LAK gives Sr2PbSnO6 (C2/m) (remark: doubtful: it includes the strain energy of another functional's geometry) an enthalpy of formation of -2.25 eV/atom.
PBEsol gives a (010) slab of β-pentalithium aluminate (slab thickness = 12.8 Å) an ionization potential (IP) of 4.94 eV.
PBEsol gives the point defect Sb_Nb in trigonal TaNb2C3 (P-3m1) (1 in every 8 substituted) a substitutional energy of 5.98 eV.
PBEsol gives a (001) slab of fcc lanthanum (Fm-3m) (slab thickness = 10.3 Å) an electronic density of states near the Fermi level (within about 0.2 eV) of 1.878 states/eV per atom.
r2SCAN gives a (101) slab of ThCr2Si2-type BaRh2As2 (slab thickness = 7.7 Å) an electronic density of states near the Fermi level (within about 0.2 eV) of 0.245 states/eV per atom.
Measurements on MnSi (P213) find an ordered moment of 0.4 μB (B20, for Mn, approximate, helical ordered state). PBEsol predicts that FeSi-type manganese monosilicide has an electronic density of states near the Fermi level (within about 0.2 eV) of 0.656 states/eV per atom, a degree of spin polarisation around E_F of -46.71 % and a maximum site-projected spin moment of 1.016 μ_B.
LDA gives monoclinic FeCo2Pd2 (C2/m) an electronic density of states near the Fermi level (within about 0.2 eV) of 0.997 states/eV per atom, a degree of spin polarisation around E_F of -69.61 % and a maximum site-projected spin moment of 2.847 μ_B.
PBEsol predicts that the point defect O_i× in hexagonal Re2C (P63/mmc) (C-rich limit, 24-atom supercell) has a ΔE_f of 3.06 eV.